DFT results

Calculations on the etch step *In + *OH + HCl(g) → *In-Cl + H2O(g) (HCl turning OH into H2O, with its Cl going to In; once the site has reacted with 1 HCl) on pristine amorphous InGaZnO₄ surface (1.16 nm² cell) with r²SCAN+rVV10 (remark: one patch of a glass that a learned potential made; the reference surface relaxed to a lower form) yield a In-Cl distance at the transition state (a bond that the reaction forms) of 2.65 Å, a O-H distance at the transition state (a bond that the reaction forms) of 1.37 Å, a Cl-H distance at the transition state (a bond that the reaction breaks) of 1.44 Å, a O-In distance at the transition state (a bond that the reaction breaks) of 2.25 Å, a O-Ga distance at the transition state (a bond that the reaction breaks) of 1.92 Å and a lower bound on the transition state's imaginary frequency of 389 cm-1.